Task: estimate the r2SCAN on r2SCAN+rVV10 geometries result for the reaction Si-CH3 + H2 → Si-H + CH4 of one molecule with one Si-CH3 bond in hydrogenated amorphous silicon carbonitride (SiCN:H) with 39% H (modelled as Si36N22C28H54) (at one 1.88 Å bond picked as typical, with the attacked Si bonded to 4 C, and the leaving C to 3 H and 1 Si at angles of 107°, 113° and 115° to the bond) (remark: the same calculation in r2SCAN+rVV10 missed its lab check on reaction energies; the glass is a bond-switching model).
Answer: reaction energy (relative to the gas-phase molecule and pristine glass, by-product in the gas phase, negative if exothermic) -0.38 eV